DFT results

| crystal | space group | system | functional | remark | result |
|---|---|---|---|---|---|
| Nb2RuAl3 | P63/mmc | (10-10) surface, 13.4 Å film | DFT-PBEsol | - | E<sub>surf</sub> 1.97 J/m^2 |
| ordered Zn<sub>0.75</sub>Cd<sub>0.25</sub>S<sub>0.25</sub>Se<sub>0.5</sub>Te<sub>0.25</sub> | Pm, No. 6 | - | DFT-PBEsol | - | reciprocal of the direction-averaged inverse hole effective mass 0.184 m_0; Hill-averaged shear modulus G<sub>H</sub> 23.62 GPa; VRH-averaged elastic modulus E 62.49 GPa; maximum phonon frequency at Γ (simulation cell) 273.9 1/cm; alloy formation enthalpy from the Amm2 parent compounds Cd<sub>4</sub>SSe<sub>2</sub>Te and Zn<sub>4</sub>SSe<sub>2</sub>Te 16.49 meV per atom; Poisson's ratio (Hill) 0.323 |
| tantalum pentoxide | Cmmm, No. 65 | oxygen-site sulfur (site 3 of 3), 1/30 substitution | MACE-MPA-0 (machine-learned potential) | - | substitution energy E<sub>sub</sub> 4.31 eV |
| barium manganese fluoride | Cmc2<sub>1</sub>, No. 36 | - | HSEsol | not the ground state | total magnetic moment per atom 0.83 μ_B/atom |